DFT results

Task: estimate the r²SCAN result for an O atom (neighbours Ga at 1.82 Å (which has 3 O), Zn at 2.07 Å (4 O), Zn at 2.12 Å (5 O), In at 2.38 Å (6 O); 2.65 Å from the defect) at an O vacancy (charge +1; the missing O was bonded to 2 Ga and 1 Zn; nearest metals Ga at 1.8 Å, Ga at 2.0 Å, Zn at 2.5 Å, Zn at 3.1 Å and In at 3.3 Å) in amorphous InGaZnO4 (cooled at 270 K/ps) (remark: a learned potential made the glass; this form is never the stable one in HSE06).
Answer: atomic s spin population ρs in the PAW sphere 0.004 electrons and p contribution to the atom's net spin in its projector augmented-wave (PAW) sphere 0.079 electrons